Calculations on PbMn2Cl6 in P-31m (-1% uniaxial strain along [0001]) with HSE06 yield a highest spin magnetic moment among all atomic sites of 4.556 μB.